Calculated properties

Compound, Space group, System, Functional, Remark, Result
RuAsTe (010), P21/c, "As termination above Te, from the bulk band edges", r²SCAN, -, valence band maximum below the vacuum level 5.34 eV
alpha-quartz SiO2, -, carbon–copper defect pair (C_O–Cu_i), r²SCAN, -, (2+/+) charge transition level above the VBM 0.28 eV; (+/0) charge transition level above the VBM 2.31 eV; (0/−) charge transition level above the VBM 4.58 eV
tetragonal NaAlH4 (101), -, "H termination above H, Al and H", r²SCAN, -, "shift of the outer H atoms toward the vacuum, relative to the slab midplane -0.05 angstrom"
GeV4Se8 (101), I-4m2, "a half layer of V termination above 2 Se and, on the other side, a half layer of V termination above Ge", r²SCAN, -, averaged surface energy E_surf 0.62 J m-2; average isotropic surface stress (positive = tensile) 0.6 N/m
EuIrAl4Si2 (001), P4/mmm, a half layer of Eu termination above Si, r²SCAN, -, electron work function 2.82 eV
AlTiV2O6 (10-14), R3, "O termination above 2 O, from the bulk band edges", r2SCAN+U, -, valence band maximum below the vacuum level 4.77 eV
BaSi2P2, P42mc, "interstitial H, in the growth that favours it most", r2SCAN with HSE06 band edges, -, defect formation enthalpy with the Fermi energy at midgap 1.41 eV
2H-MoS2, P63/mmc, "nickel-on-molybdenum substitution, growth conditions most conducive to defect formation", r2SCAN+rVV10 with HSE06 band edges, "The perfect crystal gains by a distortion that a defect or a carrier set off in another calculation, so it is probably unstable at 0 K, and these numbers are for the undistorted form", energy of formation for net charge +1 with the electron chemical potential at the VBM 3.04 eV; energy of formation for net charge 0 with the electron chemical potential at the VBM 3.07 eV; energy of formation for net charge -1 with the electron chemical potential at the VBM 3.69 eV; energy of formation for net charge -2 with the electron chemical potential at the VBM 4.91 eV; energy of formation for net charge -3 with the electron chemical potential at the VBM 6.73 eV; energy of formation for net charge -4 with the electron chemical potential at the VBM 8.68 eV
SrAl2Br8, P2/c, -, r2SCAN+rVV10, -, average volume per atom 32.4 Å³ per atom
wurtzite ZnTe (10-10), P63mc, ZnTe termination above ZnTe, r2SCAN+rVV10, -, scalar surface stress ½ Tr f (positive if tensile) 0.2 N/m
orthorhombic BaGeO3, -, oxygen interstitial, r2SCAN with HSE06 band edges, -, no. of unpaired electrons for defect charge +2 0.00; no. of unpaired electrons for defect charge +1 1; no. of unpaired electrons for defect charge 0 0.00; no. of unpaired electrons for defect charge -1 1; no. of unpaired electrons for defect charge -2 0.00
GdO2 (110), C2/m, O termination above Gd, r²SCAN, -, m_loc of the uppermost Gd sites 6.81 μ_B
sillenite-type Bi12SiO20, -, "europium-on-bismuth substitution, growth conditions most conducive to defect formation", r2SCAN with HSE06 band edges, -, energy of formation for net charge 0 with the electron chemical potential at the VBM 0.72 eV; energy of formation for net charge -1 with the electron chemical potential at the VBM 3.09 eV; energy of formation for net charge -2 with the electron chemical potential at the VBM 6.95 eV
YMg2Pd (001), Cmcm, Mg termination above YPd, r²SCAN, -, scalar surface stress ½ Tr f (positive if tensile) 1.2 N/m
ordered AgGa0.5Al0.5S2 (101), I-4, "S termination above Ga, from the bulk band edges", HSE, -, EA 4.08 eV
ZnInGaSe4 (100), I-4, 2 Se termination above ZnInGa, r2SCAN+rVV10, -, calculated band gap at the surface 1.18 eV